formula	system	functional	remark	0 K thermochemical threshold energy [eV]
electron-impact fragmentation of TaF$_5$(AsH$_3$) gas into the anion TaF$_5$⁻ and the cation AsH$_3$⁺	-	CCSD(T)//ωB97X-D3(BJ)	not checked against measurements	8.98
inelastic electron scattering off gas-phase MoCl$_5$(tetrahydrofuran) yielding the ion pair MoCl$_4$(tetrahydrofuran)⁺ + Cl⁻	thf: tetrahydrofuran	B2GP-PLYP-D3(BJ)//ωB97X-D3(BJ)	not checked against measurements	6.27
electron-impact ionization of the gaseous pyridine adduct of Mo(CO)4 yielding the pyridine cation, neutral Mo(CO)4 and 2 electrons	py: pyridine	ωB97M-V//ωB97X-D3(BJ)	not checked against measurements	10.50
gas-phase dissociative electron attachment e⁻ + Nb(vinyl)Cl4 → NbCl4⁻ + C2H3	-	CCSD(T)//ωB97X-D3(BJ)	not checked against measurements; some of this molecule's thresholds have a large triples correction	-0.51
the gas-phase dissociative ionization e⁻ + Cu(NMe2) → Cu + NMe2⁺ (rearranged) + 2 e⁻	-	B2GP-PLYP-D3(BJ)//ωB97X-D3(BJ)	not checked against measurements	7.66
the gas-phase dissociative ionization e⁻ + Te(NMe2)(OH) → Te(OH) + NMe2⁺ (rearranged) + 2 e⁻	-	B2GP-PLYP-D3(BJ)//ωB97X-D3(BJ)	not checked against measurements	7.73
gas-phase dissociative electron attachment e⁻ + CrCp(CO)2(NO) → CrCp(CO)2 + NO⁻	-	PBE0-D3(BJ)//ωB97X-D3(BJ)	not checked against measurements; the double hybrid and the other functionals disagree	2.25
gas-phase ion-pair formation e⁻ + Zr(NMe2)3(SMe) → Zr(NMe2)2(SMe)⁺ + NMe2⁻ + e⁻	-	r2SCAN-D4//ωB97X-D3(BJ)	not checked against measurements	8.70
gas-phase dissociative ionization e⁻ + BMe2(NC4H8) → BMe2 + NC4H8⁺ (rearranged) + 2 e⁻	ligand: pyrrolidino	r2SCAN-D4//ωB97X-D3(BJ)	not checked against measurements	10.31
gas-phase dissociative electron attachment e⁻ + HfCl3(hmds) → HfCl2(hmds) + Cl⁻	hmds: bis(trimethylsilyl)amido	B2GP-PLYP-D3(BJ)//ωB97X-D3(BJ)	not checked against measurements	1.80
gas-phase dissociative electron attachment e⁻ + ZrPh(OMe)3 → ZrPh(OMe)2 + OCH3⁻	-	PBE0-D3(BJ)//ωB97X-D3(BJ)	not checked against measurements	3.49
the gas-phase dissociative ionization e⁻ + TiF2(NMe2) → TiF2 + NMe2⁺ (rearranged) + 2 e⁻	-	PBE0-D3(BJ)//ωB97X-D3(BJ)	not checked against measurements	9.47
gas-phase dissociative ionization e⁻ + TiH(vinyl)3 → Ti(vinyl)3⁺ + H + 2 e⁻	-	r2SCAN-D4//ωB97X-D3(BJ)	not checked against measurements	8.56
gas-phase dissociative electron attachment e⁻ + SbMe2(NHtBu) → SbMe2⁻ + NHtBu	-	CCSD(T)//ωB97X-D3(BJ)	not checked against measurements	1.70
the gas-phase dissociative ionization e⁻ + YCl2(OSiMe3) → YCl2⁺ + OSiMe3 + 2 e⁻	-	r2SCAN-D4//ωB97X-D3(BJ)	not checked against measurements	12.16
the gas-phase dissociative electron attachment e⁻ + SbMe2(tBu) → SbMe2 + tBu⁻	-	CCSD(T)//ωB97X-D3(BJ)	not checked against measurements	2.23
gas-phase dissociative ionization e⁻ + BMe(NMe2)2 → B(NMe2)2 + CH3⁺ + 2 e⁻	-	CCSD(T)//ωB97X-D3(BJ)	not checked against measurements	14.07
the gas-phase dissociative ionization e⁻ + ScCl3(thf) → ScCl2(thf) + Cl⁺ + 2 e⁻	thf: tetrahydrofuran	r2SCAN-D4//ωB97X-D3(BJ)	not checked against measurements	18.35
gas-phase dissociative ionization e⁻ + Ti(tBu)(OMe)3 → Ti(OMe)3⁺ + tBu + 2 e⁻	-	r2SCAN-D4//ωB97X-D3(BJ)	not checked against measurements	8.44
the gas-phase dissociative ionization e⁻ + ZrCl4(NH3) → ZrCl4⁺ + NH3 + 2 e⁻	-	CCSD(T)//ωB97X-D3(BJ)	not checked against measurements	12.34
the gas-phase dissociative ionization e⁻ + BF3(thf) → BF3 + THF⁺ + 2 e⁻	thf: tetrahydrofuran	CCSD(T)//ωB97X-D3(BJ)	not checked against measurements	10.14
gas-phase dissociative electron attachment e⁻ + ScCl2(OSiMe3) → ScCl2⁻ + OSiMe3	-	CCSD(T)//ωB97X-D3(BJ)	not checked against measurements; spin-contaminated	4.55
gas-phase ion-pair formation e⁻ + CoCp(CO)(OH2) → CoCp(CO)⁻ + H2O⁺ + e⁻	-	r2SCAN-D4//ωB97X-D3(BJ)	not checked against measurements; a ground state's spin is unsure	11.59
the gas-phase dissociative electron attachment e⁻ + Nb(vinyl)F4 → Nb(vinyl)F3 + F⁻	-	CCSD(T)//ωB97X-D3(BJ)	not checked against measurements	2.02